crystal; symmetry; case; theory; remark; result
Co4Rh; I4/m; (100) surface; r2SCAN; -; surface formation energy 2.52 J m⁻²
Ca2Pd2Al; C2/c; -; r2SCAN+rVV10; -; "elongation ratio of the Wulff shape 1.07; flatness of the Wulff construction 1.05; dominant facet family's share of the equilibrium crystal shape (ECS) area 19 %; mean specific surface energy of the Wulff polyhedron 1.148 J m⁻²; E_form (5 nm NP) -0.573 eV atom⁻¹; sphericity (Wulff construction) 0.96"
IrZn15; P-6m2; -; revTPSS; -; mean atomic volume 13.6 Å^3/atom
Li12Pa3NbSe16; C2; -; r2SCAN; -; magnetic moment per atom 0.00 μB/atom
Ag2GaBSe4; I-4; -; TASK; -; theoretical E_g,dir^TASK − E_g,fund^TASK 0.02 eV
PtZnGe; F-43m; (111) facet; RPBE; on the Ge side of (111), next to Ge and Pt; RPBE dissociative adsorption energy of O2 (adjacent fragments) -2.01 eV
TiSnSb; Fddd; -; r2SCAN+rVV10; -; bulk modulus B_0 94 GPa
TaAl; Cmmm; -; RPBE; −0.13 eV on another face; H adsorption energy (RPBE) -0.692 eV
CuC3N7H4; P-1; -; HSE06; -; theoretical energy gap 2.49 eV
HgAsP; R3m; -; r2SCAN+rVV10; -; mean atomic volume 24.8 Å^3/atom
orthorhombic In2W3O12; -; (100) facet; r2SCAN; -; r2SCAN E_ads(H2, molecular) -0.17 eV
Mg4Nb2O9; P-3c1; -; DD-r2SCANH with spin-orbit coupling; -; offset of the lowest direct gap above the band gap computed with DD-r²SCANH 0.00 eV